Computed values

Q: What does PBEsol at r²SCAN's lattice give for a substitutional nitrogen impurity at the oxygen site (NO) in beta-Ga2O3 (space group No. 12) (-1 charge state, 4-fold coordinated O site, Cs symmetry)?
A: The length of the shortest N–Ga bond at the defect center is 1.850 Å.